We ran TPSSh on Pb2Hg4SSe5 (P3m1) (remark: doubtful) and found that its computed band gap Eg is 0.52 eV.
When Rb5CuO2Te (P4/mmm, no. 123) is calculated with GGA-PBEsol, the lowest optical-branch frequency at the BZ center (negative for an imaginary mode) is 44.98 cm-1.
When Cd3MgO (Pm-3m) is calculated with r2SCAN+rVV10, the mean atomic volume is 19.7 Å³/atom.
When VCu3 (Pmmn) is calculated with rev-vdW-DF2, the electronic density of states near the Fermi level (within about 0.2 eV) is 0.563 states/eV per atom.
We ran r²SCAN on PbCoC2O6 (R-3m, no. 166) (remark: doubtful) and found that its computed band gap Eg is 0.00 eV.
When C6H9N5Pd (P-1, no. 2) (at 2 gigapascals) is calculated with TASK, the computed band gap Eg is 3.59 eV.
We ran HSE on Rb2CaSe2O8 (R-3m) (-0.75% biaxial strain in the (0001) plane) and found that its electron band mass is 0.48 m_e.
We ran GGA-PBEsol on Cd6MnTe7 (R3m, no. 160) and found that its E_form is -0.30 eV atom⁻¹.
We ran HSE on La2Au6Tl (P-3m1) and found that its K0 is 85 GPa.
We ran HISS on ScPtCo2 (P4/mmm, no. 123) (all spins aligned parallel) and found that its electronic density of states near the Fermi level (within about 0.4 eV) is 0.280 states/eV per atom, its spin polarisation of the electronic states near the Fermi level is -66.44 % and its maximum site-projected spin moment is 1.718 μ_B.
When CH3F2NOS (P-1, no. 2) ((100)-plane biaxial strain: -2%) is calculated with HISS, the computed minimum direct band gap is 8.020 eV.
When MoRu5 (Cmmm, no. 65) (at 6 gigapascals) is calculated with vdW-DF2, the reflectance at 589 nm is 73.25 %, the optical constant n at 589 nm is 3.608, the extinction coefficient k at 589 nm is 5.720, the optical constant n at 193 nm is 0.688 and the extinction coefficient k at 193 nm is 2.431.
We ran SCAN0 on Hg2Cd3S3Te2 (R3m, no. 160) and found that its computed minimum direct band gap is 0.571 eV.
When Mn6FeGaO2 (Fm-3m, no. 225) is calculated with GGA-PBEsol, the K0 is 107 GPa.
We ran BEEF-vdW on In3GaPAs3 (Cm) (-2% biaxial strain in the (001) plane) and found that its energy relative to the unstrained structure is 6.566 meV per atom and its direction-averaged in-plane stress σip (positive for tension) is -1.909 GPa.
When Co3Pb (Cmcm, no. 63) is calculated with HSE, the computed band gap Eg is 0.00 eV.
We ran rVV10 on C3H3BrN2O3 (P21/m, no. 11) and found that its electron band mass is 4.12 m_e.
We ran MEAM (force field) on CrCo2 (Cmcm) (+1% biaxial strain in the (001) plane) and found that its energy relative to the unstrained structure is 1.822 meV per atom and its direction-averaged in-plane stress σip (positive for tension) is 2.716 GPa.
We ran HSE on InB4AsPSb3 (P1, no. 1) (remark: doubtful: it includes the strain energy of another functional's geometry) and found that its E_form is 0.30 eV atom⁻¹.
When In5Al2Sb7 (I-4m2) is calculated with PET-OMat-S (machine-learned potential), the mean atomic volume is 34.6 Å³/atom.
When Fe2Co4Si3Ge (Pmm2, no. 25) (-2% uniaxial deformation along [001]) is calculated with PBEsol+DMFT, the long-time d-shell moment in the paramagnet (maximum over sites) is 1.733 μ_B and the maximum equal-time d-shell moment is 2.250 μ_B.
When Sn2CoNi9 (P4/mmm, no. 123) is calculated with MACE-MPA-0 (machine-learned potential), the Voigt–Reuss–Hill shear modulus is 82.81 GPa, the VRH-averaged elastic modulus E is 215.4 GPa, the C11 is 263.5 GPa, the C12 is 136.9 GPa, the C13 is 144.4 GPa and the C33 is 242.9 GPa.
When CsKMgPb (Ama2, no. 40) is calculated with r²SCAN, the Voigt–Reuss–Hill shear modulus is 5.32 GPa, the VRH-averaged elastic modulus E is 13.88 GPa, the E − E(P21/m) is 10.28 meV per atom, the isotropic Poisson ratio (VRH) is 0.305 and the longitudinal sound velocity vl (polycrystalline) is 2.254 km/s.
When ScPt6Cd (P4/mmm, no. 123) is calculated with SevenNet-l3i5 (machine-learned potential), the K0 is 195 GPa.
We ran PET-OMat-S+D3(BJ) (machine-learned potential) on As2SSe2 (R-3m, no. 166) and found that its Voigt–Reuss–Hill shear modulus is 21.07 GPa, its VRH-averaged elastic modulus E is 52.18 GPa, its C11 is 100.3 GPa, its C12 is 23.35 GPa, its C13 is 18.96 GPa and its C33 is 29.29 GPa.
When Ni2SiGe (Fm-3m, no. 225) (at 8 gigapascals) is calculated with MACE-MPA-0 (machine-learned potential), the lowest optical-branch frequency at the BZ center (negative for an imaginary mode) is 118.9 cm-1.
We ran LDA on C12H12N2Po2 (P-1, no. 2) and found that its orientationally averaged effective hole mass (harmonic average) is 0.737 m_e.
We ran SevenNet-0 (machine-learned potential) on Mg2CdSnO4 (Imm2, no. 44) (remark: without LO-TO splitting) and found that its ω_max(Γ) is 549 cm-1.
We ran SevenNet-l3i5 (machine-learned potential) on K2Sb2SSe3 (P1, no. 1) and found that its mean atomic volume is 34.2 Å³/atom.
We ran GGA-PBEsol on HgInAsS (R3m, no. 160) and found that its K0 is 56 GPa.
When δ-Pd2Al3 (P-3m1) (+2% uniaxial strain along [1-100]) is calculated with r²SCAN, the mean atomic volume is 16.0 Å³/atom.
When In5BP3Sb3 (P3m1, no. 156) is calculated with r²SCAN, the theoretical density is 5.245 g/cm³, the average distance from each atom to its closest neighbor is 2.488 angstrom, the a is 4.249 angstrom, the c-axis length is 21.12 angstrom and the mean distance d_avg of the 4 nearest atoms from the B site is 2.405 angstrom.